DFT results

8H-SiC, (0001) in-plane biaxial strain of -1.5% by HSE06@PBE → calculated Eg (direct) 3.888 eV; vs observed: unstrained SiC (3C, F-43m): smallest direct gap = 6.0 eV (298 K)
Hg2Mg2S3Se (P3m1) by DFT (PBE) → elastic stiffness constant C13 33.83 GPa, elastic stiffness constant C33 80.15 GPa, elastic stiffness constant C44 14.34 GPa, Poisson's ratio νH in the Hill approximation 0.351, longitudinal acoustic velocity (polycrystalline average) 3.798 km/s, speed of sound (shear waves, polycrystal) 1.819 km/s
cobalt palladium silicide (CoPdSi2) (P2_1), (001) in-plane biaxial strain of -0.8% by PET-OMat-S (machine-learned potential) → strain-induced change in total energy 0.930 meV/atom, average in-plane stress (σxx + σyy)/2 (tensile > 0) -1.433 GPa
willemite-II Si3N4 by PBE+D3 → calculated Eg (direct) 4.268 eV; vs observed: Si3N4 (c (cubic), Fd-3m): band gap = 4.8 eV
α-CuAlCl4, [001]–[110] shear strain: +4.5% by PBEsol+D3(BJ) → me* 0.40 m₀
Al2PSb (P-4m2) by DFT (PBE) → bulk modulus 63 GPa
scandium indium gallium oxide (ScIn2GaO6) (R3) by SevenNet-l3i5+D3(BJ) (machine-learned potential) → V/N 11.9 Å³/atom
orthorhombic PtSi (Pnma), at 12 GPa by rev-vdW-DF2 → density of states N(E) averaged over approximately EF ± 0.2 eV 0.227 states/eV per atom
intermetallic MnNi (R-3m), keeping the RuNi lattice by DFT (PBE) → net magnetization 1.77 μB/atom
tungsten niobium sulfide (W3NbS8) (P-6m2) by PBE+D3(BJ) → E_f -0.99 eV per atom
magnesium oxide (MgO) (P6_3mc) by rigid-ion Morse (force field) → arithmetic mean of the Voigt and Reuss shear moduli 30.59 GPa, Hill-averaged Young's modulus 84.66 GPa, elastic stiffness constant C11 165.8 GPa, elastic stiffness constant C12 115.6 GPa, elastic stiffness constant C13 87.58 GPa, elastic stiffness constant C33 181.2 GPa; vs observed: MgO (Fm-3m): Young's modulus = 300 GPa (298 K); MgO (periclase, Fm-3m): shear modulus = 130.3 GPa (298 K, isotropic average)
intermetallic ScTaAl2 (Pmn2_1), (001) in-plane biaxial strain of +2% by DFT (PBEsol) → first-shell Ta bond distance (max.) 2.953 Å, out-of-plane strain normal to (001) -2.078 %
MgSiSb2 (R-3m) by DFT (PBE) → density of states N(E) averaged over approximately EF ± 0.2 eV 0.550 states/eV per atom, average Fermi velocity 6.998 10⁵ m/s, ΔE relative to Pna21 107.9 meV/atom
magnesium zinc oxide (Mg3Zn5O8) (P3m1), P3m1-ordered, unlike-pair fraction 38% by MACE-MPA-0 (machine-learned potential) → V/N 12.3 Å³/atom
gallium indium phosphide (Ga2In3P5) (Imm2) by RPBE → calculated Eg (direct) 1.086 eV
potassium lithium telluride (KLiTe) (P4/nmm) by GW (G₀W₀@LDA) → calculated band-gap energy 3.65 eV
Sr2SnNbO6 (P4/mmm) by r2SCAN meta-GGA → E_f -2.78 eV per atom
chromatite (CaCrO4), (001) in-plane biaxial strain of -1.5% by DFT (PBE) (remark: without LO-TO splitting) → maximum zone-center phonon frequency (no LO-TO splitting) 920 cm-1
Cd2SSe (P-4m2), -2.4% biaxial strain in the (001) plane by PBE+rVV10L → calculated Eg (direct) 0.611 eV
rhombohedral BiFeO3 (R3c), P = 2.5 GPa by DFT (PBE) → ΔV/V -2.465 %
intermetallic CoPtNi (Imm2), +0.75% [100] uniaxial strain by DFT-LDA → calculated band-gap energy 0.00 eV
GeTe, atomically thin sheet by DFT (PBEsol) (remark: doubtful) → me* 0.10 m₀
zirconium molybdenum nitride (ZrMo5N6) (C2/m) by PET-OMAD-S (machine-learned potential) → E_f -0.76 eV per atom
Ba2CdB6O12 (R-3) by SevenNet-0 (machine-learned potential) → E_f -2.56 eV per atom